Simulation summary

Compound; Symmetry; System; Method; Result
PdAu6In2; C2/m; (010) surface, 8.2 Å film; optB88-vdW; work function 5.0 eV
Ga4MoVZr; I-4m2, No. 119; -; r2SCAN; bulk modulus B 155 GPa